crystal & case & theory & remark & adiabatic EA (anion rearranges during geometry optimization) [eV] \\
\hline
gaseous GeCl2(dmae) & name: dichloro(2-dimethylaminoethoxo)germanium & ωB97M-V//ωB97X-D3(BJ) & not checked against measurements & 3.11 \\